formula	symmetry	case	theory	remark	result	measured
SnZr2HfO8	P-42m, no. 111	-	DFT-PBEsol	-	bulk modulus B0 228 GPa	-
Sn3AgNi3 (010)	Cm, no. 8	4.1 Å film	DFT-PBEsol	-	density of states within about 0.2 eV of the Fermi energy 0.841 states/eV per atom	-
ramsdellite-type TiO2 (100)	-	18.8 Å film	DFT-PBEsol	-	ionization potential (IP) 7.98 eV	TiO2 (phase not stated): ionisation energy = 7.3 eV
SnZnRhIr (110)	F-43m, no. 216	4.4 Å film	DFT-HSE06	doubtful: it includes the strain energy of another functional's geometry	surface formation energy 1.53 J/m^2	-